Simulation summary

A sheet of GdTe3 [Cmcm] (2 layers) was studied in rVV10+SOC, where its largest spin moment on one atom equals 6.708 μB and its largest orbital moment on one atom, in size equals 0.102 μB.
Within PBEsol+U, MnCO3 [P2/c] (remark: not the ground state) is found to have a largest spin moment on one atom of 4.661 μB. When MnCO3 (calcite, R-3c) is measured, the ordered moment is 5 μB (for Mn).
Within DFT (r2SCAN), the magnesium vanadium iron oxide Mg₆VFeO₈ [P4/mmm, tetragonal] is found to have a largest spin moment on one atom of 3.449 μB.
The (112̄0) surface of CuCrS₂ (copper chromium disulfide) [R3m, rhombohedral] (film thickness 6.9 Å) was studied in WC, where its largest spin moment on one atom equals 2.974 μB.
Within DFT (PBEsol), Fr2KFeF6 [Fm-3m] is found to have a largest spin moment on one atom of 4.142 μB.
The (001) surface of CuWO₄ (copper(II) tungstate) [P2₁/c, monoclinic] (film thickness 5.3 Å) was studied in DFT (r2SCAN) (remark: not the ground state), where its largest spin moment on one atom equals 0.679 μB.
Within DFT (LDA), the (10-10) surface of CsVMo2O8 [P-3m1] (9.8 Å film) is found to have a largest spin moment on one atom of 1.165 μB.
A (010) slab of rubidium cobalt oxide RbCo₃O₆ (≈13-Å-thick layer with the outermost Co substituted by Ir, indices in the ordered crystal's lattice basis) was studied in DFT (LDA), where its largest spin moment on one atom equals 0.610 μB.
Within HSEsol, Hf2TiVO8 [Imm2] is found to have a largest spin moment on one atom of 0.986 μB.
The (001) surface of francium vanadium telluride FrVTe₂ [C2/c, monoclinic] (film thickness 5.6 Å) was studied in HISS, where its largest spin moment on one atom equals 2.286 μB.
The (110) surface of cesium thallium ruthenium fluoride Cs₂TlRuF₆ [Fm3̄m, cubic] (film thickness 6.5 Å) was studied in DFT (PBEsol), where its largest spin moment on one atom equals 0.665 μB.
Within hybrid DFT (HSE06), the (100) surface of hafnium titanium vanadium oxide HfTiV₂O₈ [Cmmm, orthorhombic] (film thickness 9.7 Å) is found to have a largest spin moment on one atom of 0.866 μB.
Within hybrid DFT (HSE06), the (010) surface of FeNb₂O₆ (ferrous niobate) [C2/m, monoclinic] (film thickness 3.7 Å) is found to have a largest spin moment on one atom of 3.499 μB.
The (0001) surface of MnCo₃ intermetallic [R3̄m, rhombohedral] (film thickness 9.9 Å) was studied in DFT (r2SCAN) (remark: doubtful: the result may owe much to the strain of another method's geometry), where its largest spin moment on one atom equals 3.489 μB.
Within DFT (r2SCAN), the lanthanum plutonium bromide LaPuBr₆ [P3̄, trigonal] is found to have a largest spin moment on one atom of 5.027 μB.
Within r2SCAN+rVV10, trirutile O₆Ta₂V (remark: not the ground state) is found to have a largest spin moment on one atom of 2.194 μB.